Simulation summary

AlGa$_3$P$_4$ (No. 121) / r2SCAN meta-GGA / atomic volume 20.3 Å^3/atom
Ag2ThF6 (P-62m) / r2SCAN+rVV10 / atomic volume 14.0 Å^3/atom